Computed values

r2SCAN predicts that WO3 [P21/c] has a bulk modulus of 47 GPa. r2SCAN gives intermetallic ZrNiAl<sub>3</sub> [Pnma] a bulk modulus of 126 GPa. r2SCAN+rVV10 predicts that LaBi2Cu2O4S2 [I4/mmm] has a bulk modulus of 78 GPa. r2SCAN predicts that C14 SmOs<sub>2</sub> has a bulk modulus of 216 GPa.